At the r²SCAN molecular dynamics level, one impact of a neutral 50 eV Ar atom on Si(100)-2×1 fully covered by Cl-Si-Si-Cl dimers (incident along the normal, on a line that passes 0.51 Å from Cl 1.9 Å above the top and 0.27 Å from Si at the top, slab at 0 K, depths below the host's highest atom, negative above it) (remark: one trajectory, not a mean) shows a net potential-energy increase ΔE_p after 376 fs of 20.75 eV.